Calculated properties

Crystal; Space group; Case; Theory; Remark; Result
(01-12) InF3; -; surface unit cell of 1.17 nm²; r2SCAN+rVV10; -; "VBM position of the slab on the absolute vacuum scale -9.62 eV; LUMO energy of the slab with respect to the vacuum level -4.87 eV"
dissociative ionization of gas-phase ZnHBr by electron impact to give ZnBr⁺ + H + 2e⁻; -; -; r2SCAN-D4//ωB97X-D3(BJ); not checked against measurements; thermochemical reaction threshold ΔE(0 K) 12.16 eV
CH2NH adsorbed on the (131) surface of C54-phase TiSi2 with mixed Si/Ti termination (lattice parameters a < b < c); -; -; detailed balance with unit sticking on r2SCAN+rVV10//rev-vdW-DF2; the same calculation in rev-vdW-DF2 missed its lab check on binding energies; "log10(kd/s⁻¹) for desorption at 200 °C -7.1; log10(kd/s⁻¹) for desorption at 300 °C -2.8; log10(kd/s⁻¹) for desorption at 400 °C 0.3"
additional Cl atom in a-WSi2; -; in one cell, at the most stable site, with nearby atoms W 2.40, W 2.47, Si 2.81 Å away, without zero-point energy; r2SCAN; "not checked against measurements; the glass itself settled at a site, which makes this unsure; a site's energy may be too low, if the glass itself settled; a most stable site has a host atom moved to another place, and a lower one may have been missed; a learned potential made the glass"; lowest site solution energy per atom referenced to gaseous Cl2 0.97 eV
gas-phase ion-pair formation e⁻ + Ni(MeCp) → Ni⁺ + MeCp⁻ + e⁻; -; -; B2GP-PLYP-D3(BJ)//ωB97X-D3(BJ); not checked against measurements; thermochemical reaction threshold ΔE(0 K) 8.75 eV
aqueous C8H24O4Si4 (SMILES C[Si]1(C)O[Si](C)(C)O[Si:1](C)(C)[O:2][Si](C)(C)O1, between its mapped atoms); -; before any attack; B3LYP-D4/C-PCM; -; Si–O distance to the leaving group 1.652 Å
a-SiO2 with an OH site density of 4.1 sites/nm²; -; aniline adsorbed, 1.45 nm² surface unit cell; transition-state theory on optB88-vdW//r2SCAN+rVV10; "not checked against measurements; one patch of a glass that a learned potential made; the slab has a lower form"; "Arrhenius activation energy of molecular desorption at 250 °C 1.20 eV; log10 of the rate coefficient for molecular desorption in s⁻¹ at 150 °C 3.1; log10 of the rate coefficient for molecular desorption in s⁻¹ at 250 °C 5.8; log10 of the rate coefficient for molecular desorption in s⁻¹ at 350 °C 7.7; log10 of the rate coefficient for molecular desorption in s⁻¹ at 450 °C 9.0"
gas-phase dissociation Rh(MeCp)⁻ → Rh⁻ + MeCp; -; -; ωB97M-V//ωB97X-D3(BJ); "not checked against measurements; an atom's spin-orbit lowering may be too small"; energy of dissociation at 0 K 2.69 eV
Sb-doped polar orthorhombic Hf0.5Zr0.5O2 (Pca2₁) with Sb on 12.5% of cation sites and charge-compensating vacancies on 3.12% of O sites; -; fully relaxed, one Hf14Zr14Sb4O62 special quasirandom structure (SQS), single-domain, x_1 along the long axis and x_3 along P, with P referenced to fluorite; r2SCAN; "not checked against measurements; functionals disagree widely"; piezoelectric stress constant e33 -3.32 C m⁻²
missing O atom with N added, near the boundary of amorphous Al2O3 on amorphous InGaZnO4; -; 2.4 angstroms inside the InGaZnO4 (amorphous) from interface 1; HISS; "one site in one model; a nearby site is lower; a lower state of another sort isn't counted; a lower structure may be missing; includes a wider rearrangement of the stack; its depth differs with its charge; not checked against measurements"; "energy of reaction for passivation, atoms referenced to N2 molecules, Fermi energy at midgap of a-InGaZnO4 (negative = exothermic) 1.63 eV; passivation energy relative to NH3 less 3/2 H2, EF at midgap of amorphous InGaZnO4 (negative if exothermic) 2.85 eV"
elementary step CH3NCH* → CH3NC* + H* on the Ni-terminated (100) surface of δ-Ni2Si (axes b < a < c); -; -; optB88-vdW//rev-vdW-DF2; the same calculation in rev-vdW-DF2 missed its lab check; activation energy (Ea) relative to the adsorbed reactant state 1.13 eV
aqueous deprotonation reaction [Ni(CH2N5)(H2O)5]⁺ → [Ni(CH2N5)(OH)(H2O)4] + H⁺; -; ligand, in any protonation state: 5-aminotetrazolate; ωB97M-V/SMD//B3LYP-D4 with no outer waters and a literature proton hydration energy; "this method missed its lab check; the method's mean absolute error on like measurements is 4.1 log units"; "pKa (25 °C) 10.7; standard free energy of reaction (ΔG°_r, 25 °C) 60.8 kJ/mol"
single Cr atom on free-standing graphene with a C monovacancy; -; -; HSE06+rVV10 on r2SCAN+rVV10 geometries; the same calculation in r2SCAN+rVV10 missed its lab check; "E_ads at the most favorable site, referenced to the isolated atom, positive for binding 5.61 eV; ETS − E_free atom for penetration through the sheet -2.20 eV; energy relative to an adatom on the pristine sheet at its deepest site -5.35 eV; energy of the penetration transition state referenced to the adatom on the pristine sheet -1.95 eV"
Ba-doped polar orthorhombic Hf0.5Zr0.5O2 (Pca2₁) with Ba on 6.25% of cation sites and charge-compensating vacancies on 3.12% of O sites; -; (001) film, -2% biaxial strain, one Hf15Zr15Ba2O62 SQS; LDA; not checked against measurements; "lattice constant a 5.136 Å; b lattice parameter 4.892 Å; c lattice parameter 5.142 Å"
native copper oxide modeled as Cu2O(100) with 5.6 bridging OH nm⁻²; -; tricarbonyl(cycloheptatriene)molybdenum adsorbed, 1.43 nm² surface unit cell; transition-state theory on HSE06-D3(BJ)//r2SCAN+rVV10; not checked against measurements; "Arrhenius activation energy of molecular desorption at 250 °C 0.96 eV; log10 of the rate coefficient for molecular desorption in s⁻¹ at 150 °C 6.5; log10 of the rate coefficient for molecular desorption in s⁻¹ at 250 °C 8.7; log10 of the rate coefficient for molecular desorption in s⁻¹ at 350 °C 10.2; log10 of the rate coefficient for molecular desorption in s⁻¹ at 450 °C 11.2"
Cu; Fm-3m; free-standing 1.86 nm thick (111) film, 9 atomic planes, ordered array of 9 N adatoms per nm² on the upper surface; r2SCAN; the adsorbed layer is unstable against desorbing as molecules; "z(N) − z(highest film atom) 0.98 Å; minimum distance between adsorbed N and its nearest Cu neighbor 1.81 Å"